Compound, Case, Functional, Remark, ⁷¹Ga quadrupole coupling constant (C_Q) [MHz]
amorphous InGaZnO4 (cooled at 270 K/ps), "Ga atom (bonded to 4 O; 3.95 Å from the defect) at interstitial H (charge -1; as a hydroxyl; nearest metals Zn at 2.5 Å, In at 2.7 Å, Ga at 2.9 Å, In at 3.0 Å and In at 3.0 Å)", HSE06 on r2SCAN geometries, "such values missed their lab check; a learned potential made the glass; it may ionize in a larger cell; metals trap two of the electrons, and in HSE06 such forms are almost never as stable as charge +1", 17.0